| compound | system | theory | remark | energy of reactive adsorption from the gas phase, negative for exothermic adsorption [eV] |
|---|---|---|---|---|
| trifluoroacetylacetone (enol) adsorbed on Si0.5Ge0.5(100)-(2×1), with one H on each dimer atom | coverage 0.82 per nm², reacted: C5H6O2F3 (with H from the surface, on Si) | rev-vdW-DF2//r2SCAN+rVV10 | not checked against measurements; one random arrangement of the alloy; other products may be lower | -1.10 |
| HCl adsorbed on bare In0.5Ga0.5As(110) | coverage 0.69 per nm², reacted: split into Cl (on In) and H (on As), 1 Cl-H bond opened | HSE06-D3//r2SCAN+rVV10 | the same calculation in r2SCAN+rVV10 missed its lab check; the alloy is an ordered stand-in; other products may be lower | -1.16 |